| formula | symmetry | theory | result |
|---|---|---|---|
| rhombohedral trinickel tellurate | R3 | revTPSS | magnetic moment per atom 0.20 μB/atom |
| cubic Co2FeGa | Fm-3m | DFT (r2SCAN) | cohesive energy (Ec) 4.48 eV per atom |